First-principles data

Measurements on undoped Cu2CdSiS4 (wurtz-stannite, Pmn21) find a band gap of 2.45 eV (300 K, indirect). Calculations on a Nb substitutional on Cd (NbCd) in Cu₂CdSiS₄ (space group #31) (1 of 4 replaced) with DD-RSH-CAM (remark: doubtful) yield a theoretical widest band gap in the vicinity of the Fermi level of 1.269 eV. Calculations on Ra₂CdBi₂ (space group #15) with HSE yield a theoretical widest band gap in the vicinity of the Fermi level of 0.529 eV and a theoretical electronic gap between occupied and empty levels of 0.529 eV. When FeSi (P213) is measured, the band gap is 0.05 eV (B20 (ε)). With HSE, we obtain for ε-FeSi (space group #198) a theoretical widest band gap in the vicinity of the Fermi level of 1.479 eV and a theoretical electronic gap between occupied and empty levels of 1.479 eV. With optPBE-vdW, we obtain for a two-dimensional crystal of LiCrBr₄ a theoretical widest band gap in the vicinity of the Fermi level of 0.871 eV and a theoretical electronic gap between occupied and empty levels of 0.871 eV. Calculations on a neutral As vacancy defect (VAs) in Cs₄Au₂AsBi (space group #38) (32 atoms per supercell) with HSE (remark: doubtful) yield a theoretical widest band gap in the vicinity of the Fermi level of 0.921 eV and a net μ_spin per cell of 1 μB. With HSE, we obtain for an As substitutional on Te (AsTe) in CsRbTeSe (space group #156) (1 of 9 replaced) (remark: doubtful: the k-points may have missed a band edge, or a crossing of bands) a theoretical widest band gap in the vicinity of the Fermi level of 1.075 eV and a theoretical electronic gap between occupied and empty levels of 1.075 eV. Calculations on LiBaPO4 (space group Cc) with DD-RSH-CAM yield a theoretical widest band gap in the vicinity of the Fermi level of 8.848 eV and a theoretical electronic gap between occupied and empty levels of 8.848 eV. Calculations on a neutral Te-on-Zn antisite in CdZnTe2 (space group P3m1) (36-atom cell) with GGA-PBEsol yield a theoretical widest band gap in the vicinity of the Fermi level of 0.603 eV and a theoretical electronic gap between occupied and empty levels of 0.603 eV.